First-principles data

- InGaZnO$_{4}$ (amorphous, quench rate = 270 K/ps), O atom (bonded to 2 In and 1 Zn; 1.73 Å from the defect) at interstitial H (charge -1; as a hydroxyl; nearest metals Zn at 2.6 Å, In at 2.6 Å, In at 2.7 Å, Ga at 3.0 Å and In at 3.4 Å): r²SCAN (remark: not checked against measurements; a learned potential made the glass; metals trap two of the electrons, and in HSE06 such forms are almost never as stable as charge +1; without the cell's charged background, about 0.2 eV higher per unit of positive charge; with the core hole its sign may differ) O 1s XPS binding energy shift (initial-state approximation) referenced to the mean of all O sites in the defect-free film -0.57 eV, O 1s binding energy shift in the initial-state approximation, relative to the same atom without the defect 0.31 eV